DFT results

| Formula | Space group | Case | measured | Method | Remark | Result |
|---|---|---|---|---|---|---|
| Li3AcAsP | C2/m | - | - | HISS | - | polycrystalline shear wave velocity 2.911 km s⁻¹; ΘD (elastic) 354.4 K |
| YNiGa2 | Cmcm | - | - | hybrid DFT (HSE06) | - | E_f -0.73 eV per atom |
| Ti2GeSi3 (110) | Pmm2 | film thickness 6.7 Å | - | DFT (r2SCAN) | - | mean density of states in a window of roughly ±0.2 eV centred on EF 0.546 states/eV per atom |
| Pb2AuI7 (100) | P-1 | film thickness 17.3 Å | - | r²SCAN+SOC | doubtful: it includes the strain energy of another functional's geometry | surface energy γ 0.08 J/m^2 |
| Mo2Zn9Al3 | P-3m1 | neutral Zn antisite on the Mo site (Zn_Mo), 42-site supercell | - | TASK | doubtful: the average over energy may be far from the value at the Fermi level itself, and can even change the other way | mean density of states in a window of roughly ±0.4 eV centred on EF 0.216 states/eV per atom |
| Y4CuSeS2 | P2/m | Te substituting for Se (Te_Se), 1 of 4 replaced | - | hybrid DFT (HSE06) | - | mean density of states in a window of roughly ±0.4 eV centred on EF 0.442 states/eV per atom |
| TaNb2Al (110) | P4/mmm | film thickness 7.2 Å | - | hybrid DFT (HSE06) | - | mean density of states in a window of roughly ±0.2 eV centred on EF 0.837 states/eV per atom |
| SrMgCu2Zn2 (11-20) | P-3m1 | film thickness 6.4 Å | - | hybrid DFT (HSE06) | doubtful | mean density of states in a window of roughly ±0.2 eV centred on EF 0.411 states/eV per atom |
| Pt5SnSb | P4/mmm | - | - | BEEF-vdW | - | mean density of states in a window of roughly ±0.4 eV centred on EF 0.382 states/eV per atom |
| In4GaAl3N8 | Pm | neutral Ga antisite on the In site (Ga_In) (site 4 of 4), 32-site supercell | - | DFT (r2SCAN) | - | average nearest-neighbor outward relaxation at the defect site -0.154 Å; largest displacement of a host atom 0.167 Å |
| CaPb2O2Cl2 | - | nanosheet | - | HSEsol | - | E_vac − E_CBM 2.79 eV |
| Sr3Si5 | P31m | neutral H interstitial, 24-atom cell, from the pure elements | - | DFT (r2SCAN) | - | E_form 0.11 eV |
| Mn5Ni | P-62m | Al substituting for Ni (Al_Ni), 16.7% Al doping | - | EV93 | - | mean density of states in a window of roughly ±0.4 eV centred on EF 1.244 states/eV per atom |
| CuAg3Hf2P4 | Cm | - | - | hybrid DFT (HSE06) | - | computed E_gap 0.00 eV |
| Y4Pd3Cu | Pmm2 | neutral interstitial Pd (Pd_i), relative to the pure elements, supercell of 32 atoms | - | r²SCAN+SOC | - | E_form -0.16 eV |
| Ti4WRu3 | P4/mmm | Ta substituting for Ti (Ta_Ti) (8-fold site), 1 of 16 replaced | - | r²SCAN+rVV10 | - | mean density of states in a window of roughly ±0.4 eV centred on EF 0.498 states/eV per atom |
| Ba4Na4Se3SF4 | I4mm | - | - | hybrid DFT (HSE06) | - | computed E_gap 3.87 eV |
| W2Sn2TeS7 | P1 | - | - | rVV10 | - | compression modulus 31 GPa |
| LiNbO3-type MgTiO3 | R3c | As substituting for Ti, 1 in 8 | undoped MgTiO3 (geikielite, R-3): band gap = 3.7 eV | hybrid DFT (HSE06) | - | computed widest DOS gap near the Fermi level EF 2.294 eV; computed ε(lowest unoccupied) − ε(highest occupied) 1.012 eV; total spin magnetic moment of the cell 1 Bohr magnetons; highest spin magnetic moment among all atomic sites 0.296 Bohr magnetons |
| Ag2Cu3F8 | C2/m | (110) surface, 10.2 Å film | - | DFT (r2SCAN) | - | mean nearest-neighbour distance 1.953 Å; slab thickness between the outermost nuclei 8.531 Å; shortest interatomic distance 1.834 Å |
| Li2RhGa | F-43m | neutral vacancy on the Rh sublattice (V_Rh), 32-site supercell | - | PBEsol+DMFT | - | largest lasting magnetic moment of any d shell in the paramagnetic regime 0.050 Bohr magnetons; max. instantaneous d moment 1.099 Bohr magnetons |
| Ca2ZrPd9 | P4/mmm | - | - | r²SCAN-L | - | mean density of states in a window of roughly ±0.4 eV centred on EF 0.626 states/eV per atom |
| Bi4As2S3 | P-3m1 | Te substituting for S (Te_S) (3-fold site), 1 of 12 replaced | - | rVV10 | - | ΔE_sub 0.39 eV |
| In5Ga3As4Sb4 | P1 | neutral Ga antisite on the In site (Ga_In) (site 2 of 5), relative to the pure elements, supercell of 32 atoms | - | DFT (PBEsol) | - | E_form -0.19 eV |